Simulation summary

Q: What does ωB97M-V//ωB97X-D3(BJ) give for the gas-phase ion-pair formation e⁻ + PhCF3 → Ph⁺ + CF3⁻ + e⁻ (parent molecule: trifluoromethylbenzene) (remark: not checked against measurements)?
A: The thermochemical threshold energy at 0 K is 11.04 eV.

Q: What does ωB97M-V//ωB97X-D3(BJ) give for the gas-phase dissociative ionization e⁻ + GeCl(NH2)3 → GeCl(NH2)2 + NH2⁺ + 2 e⁻ (remark: not checked against measurements)?
A: The thermochemical threshold energy at 0 K is 14.80 eV.

Task: estimate the CCSD(T)//ωB97X-D3(BJ) result for dissociative electron capture by gaseous CF₃SO₃H to form the CF₃SO₂⁻ anion and neutral OH (parent molecule: trifluoromethanesulfonic acid) (remark: not checked against measurements).
Answer: thermochemical threshold energy at 0 K 0.29 eV

Q: What does ωB97M-V//ωB97X-D3(BJ) give for the gas-phase dissociative ionization e⁻ + MoCp2H → MoCp2⁺ + H + 2 e⁻ (remark: not checked against measurements)?
A: The thermochemical threshold energy at 0 K is 8.48 eV.